{"formula": "CaNbO₃", "sg": "No. 161", "case": "Ag-on-Ca substitution (AgCa), 1 in 6", "xc": "AM05", "remark": "doubtful: it includes the strain energy of another functional's geometry", "ΔE_sub [eV]": 4.13}
{"formula": "Sr2Ni2As2N", "sg": "C2/m", "case": "(010) surface, 7.9 Å film", "xc": "DFT-r2SCAN", "density of electronic states g(E) within roughly 0.2 eV on either side of the Fermi level [states/eV per atom]": 0.415}
{"formula": "Mn₂PtNi₉", "sg": "No. 164", "xc": "SevenNet-0 (machine-learned potential)", "volume [Å³ per atom]": 11.5}
{"formula": "Hg2Zn3S4Te", "sg": "Cm", "xc": "WC", "computed E_gap [eV]": 0.00}
{"formula": "Ga₄Se₃S", "sg": "No. 26", "case": "2D sheet, 1 layer", "xc": "r2SCAN-L", "remark": "doubtful: it includes the strain energy of another functional's geometry", "formation energy per atom [eV atom⁻¹]": -0.67}
{"formula": "Ba₂CaPd₃Bi₄", "sg": "No. 115", "case": "neutral Ba monovacancy (VBa), 30-atom cell, from the pure elements", "xc": "MACE-MPA-0 (machine-learned potential)", "formation energy [eV]": 3.22}
{"formula": "La₂CoMnO₆ (010) surface", "sg": "No. 14", "case": "10.8 Å film", "xc": "DFT-HSE06", "electron affinity [eV]": 3.95}
{"formula": "Pt₅Cu", "sg": "No. 123", "case": "neutral interstitial C atom (Cᵢ), 24-atom cell", "xc": "HISS", "density of electronic states g(E) within roughly 0.4 eV on either side of the Fermi level [states/eV per atom]": 0.740}